I6 K3 Rb1 Tl2 (space group C2, #5) was studied in r²SCAN+SOC (remark: doubtful: it includes the strain energy of another functional's geometry), where its enthalpy of mixing ΔH_mix from the Immm end members K2TlI3 and Rb2TlI3 equals 0.824 meV/atom.